{"formula": "SiMe3Cl adsorbed on bare Si(111), with adatoms and rest atoms (2×2)", "case": "coverage 0.65 per nm², reacted: split into SiC3H9 (on Si) and Cl (on Si), 1 Si-Cl bond opened", "xc": "RPBE-D3//r2SCAN+rVV10", "remark": "the same calculation in r2SCAN+rVV10 missed its lab check; other products may be lower", "reactive adsorption energy from the gas (negative if exothermic) [eV]": -1.81}
{"formula": "SiMe4 adsorbed on chlorinated rutile TiO2(110), with 2.6 terminal Cl and 2.6 bridging Cl per nm²", "case": "coverage 0.87 per nm², reacted: split into SiC2H6 (on Cl and O) and C2H6 (unbound), 2 Si-C bonds opened and 1 C-C bond formed", "xc": "HSE06-D3//r2SCAN+rVV10", "remark": "not checked against measurements; depends on the slab's thickness; other products may be lower", "reactive adsorption energy from the gas (negative if exothermic) [eV]": -1.06}
{"formula": "NF3 adsorbed on GaN(0001), with OH on three in four of the top Ga atoms and H2O on the rest", "case": "coverage 0.95 per nm², reacted: split into NOF (with O from the surface, unbound) and 2 × F (on Ga), 2 F-N bonds opened", "xc": "r2SCAN+rVV10", "remark": "not checked against measurements; the slab has an unscreened polarization field; the surface is metastable, as it has a lower form; other products may be lower", "reactive adsorption energy from the gas (negative if exothermic) [eV]": -4.21}
{"formula": "CO on a GaAs(110) slab terminated by one OH per top Ga atom and one H per top As atom", "case": "coverage 0.74 per nm², reacted: CHO2 (with OH from the surface, on Ga)", "xc": "RPBE-D3//r2SCAN+rVV10", "remark": "not checked against measurements; the surface is metastable, as it has a lower form; other products may be lower", "reactive adsorption energy from the gas (negative if exothermic) [eV]": -0.92}
{"formula": "trifluoroacetylacetone (enol) adsorbed on bare monoclinic HfO2(-111)", "case": "coverage 0.76 per nm², reacted: split into C5H4O2F3 (on Hf) and H (on O), 1 O-H bond opened", "xc": "RPBE-D3//r2SCAN+rVV10", "remark": "not checked against measurements; other products may be lower", "reactive adsorption energy from the gas (negative if exothermic) [eV]": -2.21}
{"formula": "F₂ on W(110) with one threefold-hollow O per two surface W atoms in a (2×1) arrangement", "case": "coverage 0.88 per nm², reacted: split into 2 × F (on W), 1 F-F bond opened", "xc": "RPBE", "remark": "not checked against measurements", "reactive adsorption energy from the gas (negative if exothermic) [eV]": -6.84}
{"formula": "N* on clean IrO₂(110)", "case": "coverage 0.83 per nm², reacted: NO (with O from the surface, on Ir)", "xc": "RPBE", "remark": "the same calculation in r2SCAN+rVV10 missed its lab check; the thin slab distorts; other products may be lower", "reactive adsorption energy from the gas (negative if exothermic) [eV]": -4.52}
{"formula": "C₂H₆ + bare TiN(111) (Ti-terminated) system", "case": "coverage 1.08 per nm², reacted: split into C2H2 (on Ti) and 4 × H (on Ti), 4 C-H bonds opened", "xc": "r2SCAN+rVV10", "remark": "this method missed its lab check; the slab's magnetism is unchecked; the slab's magnetism is probably much exaggerated; other products may be lower", "reactive adsorption energy from the gas (negative if exothermic) [eV]": -5.44}
{"formula": "HCOOH adsorbed on bare bixbyite In2O3(111)", "case": "coverage 0.56 per nm², reacted: split into CHO2 (on In) and H (on O), 1 O-H bond opened", "xc": "RPBE-D3//r2SCAN+rVV10", "remark": "other products may be lower", "reactive adsorption energy from the gas (negative if exothermic) [eV]": -2.02}
{"formula": "CF3 adsorbed on amorphous Al2O3 with 7.2 OH per nm²", "case": "coverage 0.90 per nm², reacted: split into COF2 (with O from the surface, unbound) and F (on Al), 1 C-F bond opened", "xc": "rev-vdW-DF2//r2SCAN+rVV10", "remark": "not checked against measurements; electrons probably enter the slab's conduction band, so it's sensitive to the cell and method; one small patch, and a learned potential made the glass; the surface is metastable, as it has a lower form; other products may be lower", "reactive adsorption energy from the gas (negative if exothermic) [eV]": -0.68}
{"formula": "BCl₃ on α-cristobalite SiO₂(101) with 4.9 OCH₃/nm²", "case": "coverage 0.61 per nm², reacted: split into BCl2 (on O) and CH3Cl (with CH3 from the surface, unbound), 1 B-Cl bond opened", "xc": "ωB97M-V//r2SCAN+rVV10", "remark": "not checked against measurements; other products may be lower", "reactive adsorption energy from the gas (negative if exothermic) [eV]": -1.32}
{"formula": "OH/β-Si₃N₄(0001) with 6.0 Cl nm⁻² and 6.0 NH nm⁻²", "case": "coverage 0.67 per nm², reacted: its O on 1 Si, Cl came loose from the slab, and in the surface 1 Si-Cl bond opened", "xc": "rev-vdW-DF2//r2SCAN+rVV10", "remark": "not checked against measurements; other products may be lower", "reactive adsorption energy from the gas (negative if exothermic) [eV]": -1.81}
{"formula": "InMe3 adsorbed on Ge(100)-(2×1), with one SH and one H on each dimer, and every SH on the same side of the row", "case": "coverage 0.78 per nm², reacted: split into InC2H7S (with SH from the surface, on S) and CH3 (on Ge), 1 In-C bond opened", "xc": "rev-vdW-DF2//r2SCAN+rVV10", "remark": "not checked against measurements; other products may be lower", "reactive adsorption energy from the gas (negative if exothermic) [eV]": -1.12}
{"formula": "Si₂H₆ on the clean wurtzite ZnO(10-10) surface", "case": "coverage 0.75 per nm², reacted: split into Si2H4 (on O and Zn) and 2 × H (on Zn), 2 Si-H bonds opened", "xc": "r2SCAN+rVV10", "remark": "not checked against measurements; other products may be lower", "reactive adsorption energy from the gas (negative if exothermic) [eV]": -2.51}